r2SCAN meta-GGA run on BaMn3(PO4)3 (010) surface (Imma), outermost layer half a layer of O, subsurface half a layer of BaPO2, half a layer of O and MnO2 finished: electron work function = 5.28 eV
r2SCAN+rVV10 with HSE06 band edges run on HgZnTe2 (P-4m2), Te vacancy (remark: further charges may be stable) finished: transition level (0/+2) above E_v = 0.17 eV, transition level (0/+2) below E_c = 0.80 eV
HSE06 hybrid DFT run on W2MoSe2S4 (P-6m2), Sm substituting for W (remark: further charges may be stable; 4f levels left out) finished: acceptor level (-1/0) above E_v = 0.24 eV, acceptor level (-1/0) below E_c = 1.23 eV
r2SCAN meta-GGA run on Ta2AlC MAX phase (P6_3/mmc), neutral missing Al atom, μ_Al at the Al-rich limit finished: defect formation energy without geometry optimisation = 3.09 eV, total moment difference (final − initial) = 0.0 μ_B
r2SCAN+rVV10 with HSE06 band edges run on Ba3TiS5 (I4/mcm), Ta substituting for Ti, growth conditions most conducive to defect formation (remark: further charges may be stable) finished: defect formation energy of the +1 charge state for E_F at the valence band edge = -1.11 eV
r2SCAN meta-GGA run on BiIrO4 (P21/c), (10-1) surface, ending in 2 O over O finished: electron work function = 5.71 eV
r2SCAN meta-GGA run on Mn2TaAl (111) surface (Fm-3m), outermost layer half a layer of Mn, subsurface Ta finished: electron work function = 4.05 eV
r2SCAN+rVV10 with HSE06 band edges run on AgIn2AsS2 (I-4m2), C on As's site, in the growth that favours it most finished: energy of defect formation with the Fermi level at the gap centre = 2.93 eV
r2SCAN meta-GGA run on zinc-blende boron nitride, complex formed by S substituting for N and Si substituting for B finished: double donor level (+1/+2) above E_v = 3.54 eV, donor level (0/+1) above E_v = 4.15 eV
r2SCAN with HSE06 band edges run on BaZnPF (P4/nmm), La on Ba's site (remark: further charges may be stable) finished: donor level (0/+1) above E_v = 1.21 eV, donor level (0/+1) below E_c = 0.01 eV
r2SCAN meta-GGA run on Ti2Ag (I4/mmm), tungsten dissolved at low concentration (remark: it replaces Ag; with a chemical potential of -0.13 eV for the replaced atom) finished: enthalpy of dissolution of the solute from its elemental form = 0.87 eV
HSE06 hybrid DFT run on Cu0.625Ag0.375AlSe2 (I-42d), chemically disordered alloy finished: computed bandgap = 2.21 eV
r2SCAN meta-GGA run on alpha-alumina (R-3c), complex formed by La substituting for Al and Cu at an interstitial site (remark: the host may rearrange around La_Al–Cu_i(-1); the host may rearrange around Cu_i(-1)) finished: binding energy of the complex for La_Al[0] + Cu_i[-1] ⇌ (La_Al-Cu_i)[-1] (energy released on pairing) = 0.84 eV
r2SCAN+rVV10 with HSE06 band edges run on sulvanite-type copper vanadium telluride, Sb substituting for Te finished: acceptor level (-1/0) above E_v = 0.17 eV, acceptor level (-1/0) below E_c = 0.92 eV
HSE06 hybrid DFT run on MgCr2O4 (Fd-3m), (100) surface, ending in half a plane of Cr over 2 O, from the bulk band edges finished: E_vac − E_CBM = 3.04 eV
r2SCAN with HSE06 band edges run on beta-silicon triboride, N substituting for Si, 8i site at (0.23, 0.25, 0.56) (remark: further charges may be stable) finished: E_ZPL (hole capture, initial charge -1) = 1.25 eV, E_rel (h⁺ capture at q = -1) = 0.18 eV, mean phonon energy ħω for hole capture at q = -1 = 65 meV, HR factor S, lower limit (h⁺ capture, charge state -1) = 2.8, classical NMP hole-capture barrier (initial charge state -1) = 1.58 eV, free-to-bound emission peak (radiative hole capture, initial q = -1) = 1.07 eV
HSE06 hybrid DFT run on monoclinic zirconia (P2_1/c), complex formed by N substituting for O and F at an interstitial site (remark: N_O–F_i(0) can rearrange into a lower defect; N_O–F_i can rearrange into a lower defect) finished: transition level (-2/0) above E_v = 2.46 eV, transition level (-2/0) below E_c = 2.74 eV
r2SCAN with HSE06 band edges run on CdSb-type zinc monoantimonide, C substituting for Sb finished: acceptor level (-1/0) above E_v = 0.00 eV, acceptor level (-1/0) below E_c = 0.62 eV
r2SCAN+rVV10 run on MgAs2Se4 (R-3m) finished: computed E_g (monolayer) = 1.09 eV, computed lowest single-layer direct bandgap = 1.42 eV
r2SCAN+rVV10 run on tin diselenide (10-17) surface (R-3m), outermost layer Se, subsurface Sn, from the bulk band edges finished: IP = 6.17 eV
r2SCAN+U run on La2Mo2O7 (Pnnm) finished: computed direct gap E_g^dir = 1.23 eV
DD-RSH-CAM run on Zr2N2Se (P63/mmc), interstitial Se (remark: further charges may be stable) finished: transition level (0/+2) above E_v = 0.59 eV, transition level (0/+2) below E_c = 0.62 eV
r2SCAN with HSE06 band edges run on K2AgSb3O9 (Pn-3), missing K atom (remark: further charges may be stable) finished: number of unpaired electrons (q = 0) = 1, number of unpaired electrons (q = -1) = 0.00
r2SCAN+rVV10 run on Zn2TeSe (P-4m2), neutral Te vacancy, Te-rich finished: defect formation energy without geometry optimisation = 4.35 eV, total moment difference (final − initial) = 0.0 μ_B
r2SCAN meta-GGA run on RhIr5B4 (001) surface (C2/m), outermost layer Ir, subsurface B and, on the other side, outermost layer Ir, subsurface Ir and B finished: averaged surface energy E_surf = 2.76 J m⁻², mean tensile surface stress τ (in-plane average) = 3.3 N/m
r2SCAN+rVV10 with HSE06 band edges run on orpiment (arsenic trisulfide), missing S atom, Wyckoff 4e, fractional coordinates (0.39, 0.62, 0.9), defect formation energy minimized over allowed chemical potentials (remark: further charges may be stable) finished: energy of defect formation with the Fermi level at the gap centre = 0.72 eV
r2SCAN meta-GGA run on double perovskite La2MgRhO6 finished: net magnetic moment μ = 0.10 μB/atom
r2SCAN+rVV10 with HSE06 band edges run on Cu2HgGeTe2Se2 (C2), Se on Te's site, in the growth that favours it most finished: defect formation energy of the 0 charge state for E_F at the valence band edge = 0.09 eV
r2SCAN meta-GGA run on V5Ge3 (I4/mcm), arsenic dissolved at low concentration (remark: it replaces Ge; with a chemical potential of -0.61 eV for the replaced atom) finished: enthalpy of dissolution of the solute from its elemental form = -1.04 eV
r2SCAN meta-GGA run on Zr3Au2Al (Fd-3m), (100) surface, ending in half a plane of Zr over 2 Au finished: electron work function = 4.25 eV
HSE06 hybrid DFT run on diamond-cubic Ge (Fd-3m), Ga on Ge's site next to Ga on Ge's site finished: total spin moment for q = -2 = 0 μ_B
r2SCAN+rVV10 run on MgZnBi (C2/m) finished: volume = 24.8 Å³/atom